Calculations on Tl in dilute solid solution in Hf4ZrN5 (I4/m) with r2SCAN yield a solution energy of Tl on the Zr site of 5.16 eV, a heat of solution of thallium on the zirconium sublattice at the solubility limit of 5.16 eV and a misfit volume of substitutional thallium on the zirconium sublattice of 10.4 Å^3.